| crystal | space group | system | method | V/N [Å³ per atom] |
|---|---|---|---|---|
| FrAgF5 | C2/m | - | PBEsol | 19 |
| ordered SrZn2Al0.5Ga0.5Ge | Amm2, #38 | - | HSEsol | 20 |
| Ir7Zn | Fm-3m | - | HSE06 | 14 |
| cobalt nickel gallium germanide (CoNi3Ga4Ge4) | I-42m, #121 | -2.4% strain applied along the [110] axis | HSE06 | 14 |